First-principles data

Compound  Space group  Functional  Result
BaBi3Fe3TiO12  R3  DFT (r2SCAN)  D_calc 7.67 g/cm^3; decomposition energy (negative if stable) 28 meV/atom; cohesive energy of the solid 5.02 eV atom⁻¹
Sr2CuFeO6  P4/mmm  DFT (r2SCAN)  highest magnetic moment on any atom 2.83 Bohr magnetons; net magnetization 0.00 T; abs(P(E_F)) 0.00 %; energy advantage of parallel spin alignment over the best alternative arrangement -10 meV per magnetic atom